{"formula": "gaseous RuCl3Br", "case": "name: bromotrichlororuthenium", "xc": "binary-encounter-Bethe (BEB) theory on G0W0 levels//ωB97X-D3(BJ)", "remark": "not checked against measurements; a ground state's spin is unsure", "peak total electron-impact ionization cross section [Å²]": 19.6, "electron energy at the peak of the ionization cross section [eV]": 70}
{"formula": "gaseous GaMe(dmae)", "case": "name: (2-dimethylaminoethoxo)(methyl)gallium", "xc": "binary-encounter-Bethe (BEB) theory on G0W0 levels//ωB97X-D3(BJ)", "remark": "this method missed its lab check", "peak total electron-impact ionization cross section [Å²]": 22.1}
{"formula": "gaseous SiF2Br2", "case": "name: dibromodifluorosilane", "xc": "binary-encounter-Bethe (BEB) theory on G0W0 levels//ωB97X-D3(BJ)", "remark": "this method missed its lab check", "peak total electron-impact ionization cross section [Å²]": 12.1}
{"formula": "gaseous MoF3", "case": "name: molybdenum trifluoride", "xc": "binary-encounter-Bethe (BEB) theory on G0W0 levels//ωB97X-D3(BJ)", "remark": "not checked against measurements", "peak total electron-impact ionization cross section [Å²]": 8.33, "electron energy at the peak of the ionization cross section [eV]": 104}
{"formula": "gaseous Zn(SiCl3)Cl", "case": "name: chloro(trichlorosilyl)zinc", "xc": "binary-encounter-Bethe (BEB) theory on G0W0 levels//ωB97X-D3(BJ)", "remark": "this method missed its lab check", "peak total electron-impact ionization cross section [Å²]": 18.7}
{"formula": "gaseous SiCpF2", "case": "name: (cyclopentadienyl)difluorosilicon", "xc": "binary-encounter-Bethe (BEB) theory on G0W0 levels//ωB97X-D3(BJ)", "remark": "this method missed its lab check", "peak total electron-impact ionization cross section [Å²]": 16.5}
{"formula": "gaseous GeF4(OH2)", "case": "name: aquatetrafluorogermanium", "xc": "binary-encounter-Bethe (BEB) theory on G0W0 levels//ωB97X-D3(BJ)", "remark": "this method missed its lab check", "peak total electron-impact ionization cross section [Å²]": 9.53}
{"formula": "gaseous SiF2(NH2)", "case": "name: amidodifluorosilicon", "xc": "binary-encounter-Bethe (BEB) theory on G0W0 levels//ωB97X-D3(BJ)", "remark": "this method missed its lab check", "peak total electron-impact ionization cross section [Å²]": 7.54}